Computed values

thermal ALD of Mo on Mo(321) using Mo(CO)₆ and CH₃OH, doses: 10 Pa for 2 s then 100 Pa for 10 s, with 5 s purges
functional: a mean-field microkinetic model on optB88-vdW//rev-vdW-DF2 (worse than guessing on published processes)
remark: this model missed its lab check; every site acts as a step edge in the model; the model has no sink for the precursor's carbon, so any that stays limits growth; saturation is unsure, as dense layers rebuild the surface; unlimited, CVD-like growth from an endless supply of gas, with solid C favoured
net Mo growth per cycle (400 °C): 28 atoms/nm²

AB-type thermal ALD process for Mo₃Si on Si-terminated Mo₃Si(110) (A = Mo(N(CH₃)₂)4, B = SiH₄), doses: 10 Pa for 2 s then 100 Pa for 10 s, with 5 s purges
functional: a mean-field microkinetic model on optB88-vdW//rev-vdW-DF2 (worse than guessing on published processes)
remark: this model missed its lab check; growth from the precursor alone may be false; the model has no sink for the precursor's carbon, so any that stays limits growth; saturation is unsure, as dense layers rebuild the surface; unlimited, CVD-like growth from an endless supply of gas, off the film's composition, with solid C favoured; the precursor alone deposits more if its residues can form a compound
net Mo growth per cycle (200 °C): 0.66 atoms/nm²
net Si growth per cycle (200 °C): 1.3 atoms/nm²
net Mo growth per cycle (400 °C): 0.18 atoms/nm²
net Si growth per cycle (400 °C): 0.35 atoms/nm²